First-principles data

transition-state theory on rev-vdW-DF2//r2SCAN+rVV10 run on a-Si₃N₄ with 4.3 NH₂/nm² and 4.3 NH/nm², etch step (*N)2(*NH)Si(NH2) + HF(g) + HF(g) → (*N)(*NH)SiF(NH2) + *NH + HF(g) (HF breaking the Si-N back bond (to *N), with a second HF as the proton's relay), at the Si atom initially coordinated to four N atoms at 1.71, 1.71, 1.81 and 1.85 Å, breaking the 1.81 Å bond, 1.16 nm² supercell (remark: r2SCAN+rVV10 missed its lab check on barriers; a higher saddle may lie on the way; a proton is already shared or passed in the adsorbed state; its edge-sharing tetrahedra may be unusually reactive; one patch of a glass that a learned potential made; one site of one small amorphous model; the surface is metastable, as it has a lower form) finished: log10 of the rate constant of crossing the barrier in s⁻¹ (from the adsorbed state, 25 °C) = -16.5, log10 of the rate constant of crossing the barrier in s⁻¹ (from the adsorbed state, 250 °C) = -4.0, log10 of the rate constant of crossing the barrier in s⁻¹ (from the adsorbed state, 600 °C) = 2.6
transition-state theory on r2SCAN+rVV10 run on SiO₂(101) (α-cristobalite, 4.9 single silanols/nm²), reaction Sn-O-H* + Ti(OMe)4 → Sn-O-Ti(OMe)3* + MeOH (next cycle's ligand exchange; following O-H* + SnCl4 → O-SnCl3* + HCl and then O-SnCl3* + H2O → O-SnCl2(OH)* + HCl and then O-SnCl2(OH)* + H2O → O-SnCl(OH)2* + HCl and then O-SnCl(OH)2* + H2O → O-Sn(OH)3* + HCl; the grafted Sn is bonded to one O and one OH of the surface), simulation box cross-sectional area: 1.63 nm2 (remark: this method missed its lab check on barriers; a lower path may exist; other bonds change too; the products lie above the transition state; the starting surface has a lower form) finished: log10 of the rate constant of crossing the barrier in s⁻¹ (from the adsorbed state, 100 °C) = 3.2, log10 of the rate constant of crossing the barrier in s⁻¹ (from the adsorbed state, 200 °C) = 5.2, log10 of the rate constant of crossing the barrier in s⁻¹ (from the adsorbed state, 300 °C) = 6.4, log10 of the rate constant of crossing the barrier in s⁻¹ (from the adsorbed state, 400 °C) = 7.3
transition-state theory on rev-vdW-DF2//r2SCAN+rVV10 run on Si(100)-(2×1):H (one H per dimer atom), reaction Si-H* + TaF5 → Si-TaF4* + HF (ligand exchange on a hydrogen-ended surface), simulation box cross-sectional area: 1.18 nm2 (remark: not checked against measurements) finished: log10 of the rate constant of crossing the barrier in s⁻¹ (from the adsorbed state, 300 °C) = -0.7, log10 of the rate constant of crossing the barrier in s⁻¹ (from the adsorbed state, 400 °C) = 1.3